Q: What does HSE06 give for a freestanding sheet of SnMg2Se6Te?
A: The ionization energy is 5.97 eV.

Q: What does HSE03 give for a freestanding sheet of GeSnCl4?
A: The ionization energy is 7.32 eV.

Q: What does PBE give for a freestanding sheet of Sn2ZrS3Se3 (remark: doubtful)?
A: The ionization energy is 6.16 eV.

Q: What does PBEsol give for a freestanding sheet of NiRuBr6 (on the lattice of RuNiCl6)?
A: The ionization energy is 5.58 eV.

Task: estimate the revPBE result for a freestanding sheet of GeSb2Se4 (remark: doubtful).
Answer: ionization energy 4.81 eV

Q: What does LDA give for a freestanding sheet of Sn4S5Se3 (+1% uniaxial strain in its plane, at right angles to a shortest lattice vector, other dimensions held) (remark: doubtful)?
A: The ionization energy is 6.31 eV.

Q: What does MS2 give for a freestanding sheet of ZrS2 (on the lattice of TiS2)?
A: The ionization energy is 6.11 eV.

Q: What does PBE give for a freestanding sheet of ReWNbS6 (+2.4% biaxial strain in its plane)?
A: The ionization energy is 5.58 eV.